First-principles data

| compound | system | theory | remark | log10 of the equilibrium fractional coverage by the intact molecule, ignoring reactions (250 °C) |
|---|---|---|---|---|
| m-HfO2(-111) with surface hydroxyls present as bridging OH (2.3 nm⁻²) and terminal OH (2.3 nm⁻²) | HfCl4 adsorbed on a full inhibitor layer of (dimethylamino)trimethylsilane (bound by SiMe3(NMe2) + H* → SiC3H9* + C2H7N; 3.1 per nm²), at a gas pressure of 10 Pa, in a 1.31 nm² simulation cell | transition-state theory on optB88-vdW//r2SCAN+rVV10 | not checked against measurements; with estimated vibrations | -9.3 |